DFT results

harmonic transition-state theory on optB88-vdW//rev-vdW-DF2 gives the reaction Mo(acac)2* + O* → Mo(acac)* + CH3C(O)2CHC(CH3)O* on Mo(110) (acac: acetylacetonate) (remark: the same calculation in rev-vdW-DF2 missed its lab check on barriers; the saddle has no imaginary mode on a rigid slab; the saddle is only one stage's, and another may be higher; DFT didn't follow the whole path) a log10 of the forward rate constant in site⁻¹ s⁻¹ at 200 °C and unit coverages of -18.8, a log10 of the forward rate constant in site⁻¹ s⁻¹ at 300 °C and unit coverages of -13.5, a log10 of the forward rate constant in site⁻¹ s⁻¹ at 400 °C and unit coverages of -9.8 and a log₁₀(k_−1/s⁻¹), reverse step, per site with θ = 1 for each reacting adsorbate, T = 300 °C of 0.6. harmonic transition-state theory on RPBE//rev-vdW-DF2 predicts that the reaction cyclo[C(CH2CH3)(SiCl)CHCHCHCH]* → cyclo[C(CH2CH3)(Si)CHCHCHCH]* + Cl* on Ni-terminated δ-Ni2Si(100) (axes b < a < c) has a log10 of the forward rate constant in s⁻¹ at 200 °C of 7.8, a log10 of the forward rate constant in s⁻¹ at 300 °C of 8.7, a log10 of the forward rate constant in s⁻¹ at 400 °C of 9.3 and a log₁₀(k_−1/s⁻¹), reverse step, per site with θ = 1 for each reacting adsorbate, T = 300 °C of 4.8. harmonic transition-state theory on RPBE//rev-vdW-DF2 predicts that the elementary step C2H6* + * → C2H5* + H* on Ru(10-15) (remark: the reactant is unbound in this method, so this means little) has a log10 of the forward rate constant in s⁻¹ at 200 °C of 6.6, a log10 of the forward rate constant in s⁻¹ at 300 °C of 7.6 and a log10 of the forward rate constant in s⁻¹ at 400 °C of 8.3. harmonic transition-state theory on optB88-vdW//rev-vdW-DF2 gives the reaction SiH2Cl2* → SiH2Cl* + Cl* on Si-terminated C54-TiSi2(111) precovered with 10.3 Cl per nm² (A = 1.36 nm²) (remark: the same calculation in rev-vdW-DF2 missed its lab check on clean surfaces' barriers; the surface itself rearranges; the layer rearranges into a lower form than its reference; an adsorbed state may be short-lived; the layer has a lower arrangement that the search missed; counts from the reactant's rearranged layer; may include a further rebuilding of the surface; only an estimate, as no saddle converged) a log10 of the forward rate constant in s⁻¹ at 200 °C of -25.0, a log10 of the forward rate constant in s⁻¹ at 300 °C of -18.8, a log10 of the forward rate constant in s⁻¹ at 400 °C of -14.5 and a log₁₀(k_−1/s⁻¹), reverse step, per site with θ = 1 for each reacting adsorbate, T = 300 °C of -15.2. harmonic transition-state theory on optB88-vdW//rev-vdW-DF2 gives the elementary step SiHF3* + * → SiHF2* + F* on Rh(111) (remark: the same calculation in rev-vdW-DF2 missed its lab check on barriers; it probably has a faster way to split; DFT didn't follow the whole path) a log10 of the forward rate constant in s⁻¹ at 200 °C of 2.8, a log10 of the forward rate constant in s⁻¹ at 300 °C of 4.4, a log10 of the forward rate constant in s⁻¹ at 400 °C of 5.5, a log₁₀(k_−1/s⁻¹), reverse step, per site with θ = 1 for each reacting adsorbate, T = 300 °C of 10.9 and a log10 of the reaction probability per gas-surface collision at 300 °C of -8.3. harmonic transition-state theory on rev-vdW-DF2 gives Al(CH3)3(ads) → Al(CH3)2(ads) + CH3(ads) on θ-CuAl2(001) (Al termination, CH3 precoverage 6.8 nm⁻²) (A = 1.46 nm²) (remark: this method missed its lab check on clean surfaces' barriers; the surface itself rearranges; the layer rearranges into a higher form than its reference, and a lower one may exist) a log10 of the forward rate constant in s⁻¹ at 200 °C of -0.6, a log10 of the forward rate constant in s⁻¹ at 300 °C of 1.4, a log10 of the forward rate constant in s⁻¹ at 400 °C of 2.8, a log₁₀(k_−1/s⁻¹), reverse step, per site with θ = 1 for each reacting adsorbate, T = 300 °C of 8.4 and a decadic logarithm of the reactive sticking coefficient at 300 °C in the absence of blocking by the layer of -11.7. harmonic transition-state theory on RPBE//rev-vdW-DF2 gives the reaction PF* → F* + P* on Al/Rh-terminated RhAl(110) (remark: the path may rise further; only an estimate, as no saddle converged) a log10 of the forward rate constant in s⁻¹ at 200 °C of 10.9, a log10 of the forward rate constant in s⁻¹ at 300 °C of 11.2, a log10 of the forward rate constant in s⁻¹ at 400 °C of 11.4 and a log₁₀(k_−1/s⁻¹), reverse step, per site with θ = 1 for each reacting adsorbate, T = 300 °C of 9.2. harmonic transition-state theory on rev-vdW-DF2 gives acetylacetonate release Zn(C2H5)(acac)* → Zn(C2H5)* + acac* on iridium (111) (acac: acetylacetonate) (remark: this method missed its lab check on barriers) a log10 of the forward rate constant in s⁻¹ at 200 °C of 9.0, a log10 of the forward rate constant in s⁻¹ at 300 °C of 10.2, a log10 of the forward rate constant in s⁻¹ at 400 °C of 11.0, a log₁₀(k_−1/s⁻¹), reverse step, per site with θ = 1 for each reacting adsorbate, T = 300 °C of 10.2 and a log10 of the reaction probability per gas-surface collision at 300 °C of 0.0. harmonic transition-state theory on RPBE//rev-vdW-DF2 gives the reaction Si2* → 2 Si* on Si-terminated tetragonal MoSi2(112) (remark: the surface itself rearranges; the saddle has no imaginary mode on a rigid slab) a log10 of the forward rate constant in s⁻¹ at 200 °C of 10.8, a log10 of the forward rate constant in s⁻¹ at 300 °C of 11.1 and a log10 of the forward rate constant in s⁻¹ at 400 °C of 11.4. harmonic transition-state theory on r²SCAN+rVV10//rev-vdW-DF2 predicts that CH3CC_ad → CH2CC_ad + H_ad on IrSi (011) (Si-terminated, axes b < a < c) (remark: the same calculation in rev-vdW-DF2 missed its lab check on barriers) has a log10 of the forward rate constant in s⁻¹ at 200 °C of -2.0, a log10 of the forward rate constant in s⁻¹ at 300 °C of 0.6, a log10 of the forward rate constant in s⁻¹ at 400 °C of 2.4 and a log₁₀(k_−1/s⁻¹), reverse step, per site with θ = 1 for each reacting adsorbate, T = 300 °C of 4.4. harmonic transition-state theory on RPBE//rev-vdW-DF2 gives the reaction Al(CH3CH(CH2)CH3)3Cl* + Ti(N(CH3)2)2Cl* → Ti(CH3CH(CH2)CH3)(N(CH3)2)2Cl* + Al(CH3CH(CH2)CH3)2Cl* on Al-terminated Al3Ti(110) (remark: only an estimate, as no saddle converged) a log10 of the forward rate constant in site⁻¹ s⁻¹ at 200 °C and unit coverages of -10.1, a log10 of the forward rate constant in site⁻¹ s⁻¹ at 300 °C and unit coverages of -6.5, a log10 of the forward rate constant in site⁻¹ s⁻¹ at 400 °C and unit coverages of -3.9 and a log₁₀(k_−1/s⁻¹), reverse step, per site with θ = 1 for each reacting adsorbate, T = 300 °C of 2.4. harmonic transition-state theory on r²SCAN+rVV10//rev-vdW-DF2 predicts that the elementary step CHC* → CH* + C* on CoSi2(110) with mixed Co/Si termination (remark: the same calculation in rev-vdW-DF2 missed its lab check on barriers) has a log10 of the forward rate constant in s⁻¹ at 200 °C of -6.7, a log10 of the forward rate constant in s⁻¹ at 300 °C of -3.3, a log10 of the forward rate constant in s⁻¹ at 400 °C of -0.8 and a log₁₀(k_−1/s⁻¹), reverse step, per site with θ = 1 for each reacting adsorbate, T = 300 °C of -3.5. harmonic transition-state theory on optB88-vdW//rev-vdW-DF2 gives Co(CO)2(NO)* → Co(CO)2* + NO* on Co/Si-terminated CoSi(100) (remark: the same calculation in rev-vdW-DF2 missed its lab check on barriers; no saddle was found on the path) a log10 of the forward rate constant in s⁻¹ at 200 °C of 11.1, a log10 of the forward rate constant in s⁻¹ at 300 °C of 11.6, a log10 of the forward rate constant in s⁻¹ at 400 °C of 12.0 and a log₁₀(k_−1/s⁻¹), reverse step, per site with θ = 1 for each reacting adsorbate, T = 300 °C of 10.9. harmonic transition-state theory on r²SCAN+rVV10//rev-vdW-DF2 predicts that the reaction Si(CH3)(N(C(CH3)(NCH(CH3)2))(CH(CH3)2))* → iPr-amd* + SiCH3* on Co(0001) (iPr-amd: N,N'-diisopropylacetamidinate) (remark: the same calculation in rev-vdW-DF2 missed its lab check on barriers; its magnetic state may differ from rev-vdW-DF2's) has a log10 of the forward rate constant in s⁻¹ at 200 °C of 9.8, a log10 of the forward rate constant in s⁻¹ at 300 °C of 10.3, a log10 of the forward rate constant in s⁻¹ at 400 °C of 10.6 and a log₁₀(k_−1/s⁻¹), reverse step, per site with θ = 1 for each reacting adsorbate, T = 300 °C of 7.3. harmonic transition-state theory on RPBE//rev-vdW-DF2 gives the reaction TiF4* + H* → TiF3* + HF* on Al-terminated γ-TiAl(110) a log10 of the forward rate constant in site⁻¹ s⁻¹ at 200 °C and unit coverages of -12.4, a log10 of the forward rate constant in site⁻¹ s⁻¹ at 300 °C and unit coverages of -7.8 and a log10 of the forward rate constant in site⁻¹ s⁻¹ at 400 °C and unit coverages of -4.6. harmonic transition-state theory on r²SCAN+rVV10//rev-vdW-DF2 predicts that CH3C(CH3)NCCH2* → CH3C(CH3)NC* + CH2* on Ni/Si-terminated NiSi(111) (remark: the same calculation in rev-vdW-DF2 missed its lab check on barriers) has a log10 of the forward rate constant in s⁻¹ at 200 °C of 5.7, a log10 of the forward rate constant in s⁻¹ at 300 °C of 7.0, a log10 of the forward rate constant in s⁻¹ at 400 °C of 7.9 and a log₁₀(k_−1/s⁻¹), reverse step, per site with θ = 1 for each reacting adsorbate, T = 300 °C of 2.8. harmonic transition-state theory on r²SCAN+rVV10//rev-vdW-DF2 gives the reaction SiI3* → SiI2* + I* on Si-terminated NiSi2(111) (remark: the same calculation in rev-vdW-DF2 missed its lab check on barriers; an earlier saddle may be higher; no saddle was found on the path; a reactant or product has no intact minimum) a log10 of the forward rate constant in s⁻¹ at 200 °C of 10.8, a log10 of the forward rate constant in s⁻¹ at 300 °C of 11.4 and a log10 of the forward rate constant in s⁻¹ at 400 °C of 11.9. harmonic transition-state theory on optB88-vdW//rev-vdW-DF2 predicts that the elementary step CH3CHCH* + * → CH3CCH* + H* on Cu(111) (remark: the same calculation in rev-vdW-DF2 missed its lab check on barriers) has a log10 of the forward rate constant in s⁻¹ at 200 °C of 3.7, a log10 of the forward rate constant in s⁻¹ at 300 °C of 5.3, a log10 of the forward rate constant in s⁻¹ at 400 °C of 6.4 and a log₁₀(k_−1/s⁻¹), reverse step, per site with θ = 1 for each reacting adsorbate, T = 300 °C of 6.3. harmonic transition-state theory on RPBE//rev-vdW-DF2 predicts that Ta(CH3CH(CH2)CH3)(CH3)3Cl(ad) → Ta(CH3)3Cl(ad) + CH3CH(CH2)CH3(ad) on Al3Ta(110) (Al-terminated) has a log10 of the forward rate constant in s⁻¹ at 200 °C of 8.2, a log10 of the forward rate constant in s⁻¹ at 300 °C of 9.0, a log10 of the forward rate constant in s⁻¹ at 400 °C of 9.5 and a log₁₀(k_−1/s⁻¹), reverse step, per site with θ = 1 for each reacting adsorbate, T = 300 °C of -6.0. harmonic transition-state theory on optB88-vdW//rev-vdW-DF2 predicts that the elementary step BHCl* + * → BH* + Cl* on W(110) (remark: the same calculation in rev-vdW-DF2 missed its lab check on barriers) has a log10 of the forward rate constant in s⁻¹ at 200 °C of 7.9, a log10 of the forward rate constant in s⁻¹ at 300 °C of 8.7, a log10 of the forward rate constant in s⁻¹ at 400 °C of 9.2 and a log₁₀(k_−1/s⁻¹), reverse step, per site with θ = 1 for each reacting adsorbate, T = 300 °C of 2.0. harmonic transition-state theory on rev-vdW-DF2 gives the reaction Mo((CH3)3CNH)(NH2)* → Mo((CH3)3CNH2)(NH)* on Mo/N-terminated β-Mo2N(001) (remark: this method missed its lab check on barriers; the program warned about an electronic state) a log10 of the forward rate constant in s⁻¹ at 200 °C of -7.3, a log10 of the forward rate constant in s⁻¹ at 300 °C of -3.6 and a log10 of the forward rate constant in s⁻¹ at 400 °C of -1.0.